Calculated properties

Bi1 Ge4 In1 Sb2 Te10 (space group Pm); PBE (remark: doubtful: the cell and its end members may not have kept one structure); E$_{mix}$ (ref. Ge$_{2}$BiSbTe$_{5}$ and Ge$_{2}$InSbTe$_{5}$, both Cm): 2.186 meV per atom